crystal; space group; case; functional; remark; surface formation energy [J m-2]
Ca₃ZnAl₃Ge₂(101̄0) slab; P6̄2m; thickness t = 18.1 Å; optB88-vdW; -; 1.0
HfRuPtSi₂(100) slab; I4̄m2; thickness t = 5.9 Å; HISS+SOC; doubtful: it includes the strain energy of another functional's geometry; 2.5
Ca₂LaSbO₆(001) slab; P2₁/c; thickness t = 12.3 Å; MACE-MPA-0 (machine-learned potential); doubtful: the cells may differ in a second way, such as a distortion that only some of them made, so their differences needn't come from the stated change; 1.3
SrZn2F6; C2/m; (010) surface, 8.0 Å film; N12; doubtful: it includes the strain energy of another functional's geometry; 0.4
YMnSiN(100) slab; P4/nmm; thickness t = 3.6 Å; MACE-MPA-0 (machine-learned potential); -; 1.6
MoFe₄(110) slab; I4/m; thickness t = 9.0 Å; DFT-PBEsol; -; 3.2
Sr₃Pd₂Ge₄(110) slab; C2/m; thickness t = 7.8 Å; MACE-MPA-0 (machine-learned potential); -; 0.8
TaRu5; P-62m; (10-10) surface, 8.2 Å film; DFT-PBEsol; -; 3.4
In2GaP2As; Cm; (010) surface, 10.2 Å film; SCAN+rVV10; doubtful: it includes the strain energy of another functional's geometry; 0.8
AuAsTe; C2/m; (100) surface, 17.7 Å film; MS0; doubtful: it includes the strain energy of another functional's geometry; 0.2
Ni₇GaAs₂(100) slab; I4/mmm; thickness t = 3.6 Å; r2SCAN+rVV10; doubtful: the cells may differ in a second way, such as a distortion that only some of them made, so their differences needn't come from the stated change; 1.9
Pb₃S₂Se(010) slab; P2₁/m; thickness t = 12.0 Å; r2SCAN+rVV10; doubtful: it includes the strain energy of another functional's geometry; 0.3
Au₃Cu₂In(010) slab; Cmmm; thickness t = 6.5 Å; r2SCAN+SOC; doubtful: it includes the strain energy of another functional's geometry; 0.8
CuMnBiSe₃(100) slab; P2₁/m; thickness t = 15.1 Å; r2SCAN+rVV10; "not the ground state; doubtful: it includes the strain energy of another functional's geometry"; 0.4
ordered HgSe₀.₅Te₀.₅(100) slab; Pmn2₁; thickness t = 13.4 Å; Stillinger-Weber (force field); -; 0.5
FePt4Pd4; I4/mmm; (110) surface, 5.8 Å film; DFT (r2SCAN); -; 1.8
Pt5Au; P4/mmm; (110) surface, 7.9 Å film; EAM (force field); -; 1.4
Cu3Au-type PdCu₃(311) slab; -; thickness t = 6.6 Å; MEAM (force field); -; 1.5
RhCu₈(110) slab; I4/mmm; thickness t = 10.7 Å; DFT-PBEsol; -; 1.9
BaCaSb(101) slab; P4/nmm; thickness t = 12.9 Å; optB86b-vdW; doubtful: it includes the strain energy of another functional's geometry; 0.6
ordered LaAs₀.₅Sb₀.₅(110) slab; P4/mmm; thickness t = 12.6 Å; r2SCAN+D3(BJ)-ATM; -; 0.7
CaMgIn(001) slab; Pnma; thickness t = 8.7 Å; MACE-MPA-0 (machine-learned potential); -; 0.7
Ag₂Zn₃Ga₂(100) slab; C2/m; thickness t = 4.3 Å; DFT (r2SCAN); -; 0.9
Tl₂SeCl₂Br₄(101) slab; I4/m; thickness t = 11.6 Å; MACE-MPA-0 (machine-learned potential); -; 0.0